Computed values

* monolayer α-In2Se3-type In2SeTe2 whose planes run Se, In, Te, In, Te from the bottom, initialized polar with the tetrahedrally coordinated metal underneath the octahedrally coordinated one, then relaxed: r2SCAN+rVV10 (remark: not checked against measurements; rough, as the gap is nearly or fully closed; another form is lower than the polar one) In-Se distance (In with 4 neighbors) 2.69 Å, In-Te distance (In with 4 neighbors) 2.72 Å, shortest In-Te distance (In with 6 neighbors) 2.86 Å, longest In-Te distance (In with 6 neighbors) 3.05 Å